DFT results

Migration of the N_O–V_O pair in anatase titania (charge state +1) was studied in hybrid DFT (HSE06) (remark: The lowest form's or the saddle's largest moves, in the smaller cell and then in HSE06, add up to over 0.8 Å, so HSE06's value is less sure; this method missed its lab check), where its diffusion barrier along [0 1 0] equals 1.80 eV.